Simulation summary

[rev-vdW-DF2] Ir(CH2CHCCH2)/Ir(211): shortest iridium-iridium bond from adsorbate to surface = 2.53 Å, shortest adsorbate-to-substrate C–Ir bond distance = 2.04 Å, longest carbon-carbon bond length in the adsorbate = 1.49 Å, intra-adsorbate Ir–C bond length = 2.09 Å